DFT results

crystal & symmetry & method & modulus of elasticity in shear [GPa] & elastic modulus (E) [GPa] \\
\hline
Cs2MgI2Cl2 & I4/mmm & r2SCAN & 7 & 18 \\
orthorhombic BeTe$_{4}$Y$_{2}$ & Pnma & r2SCAN+rVV10 & 21 & 54 \\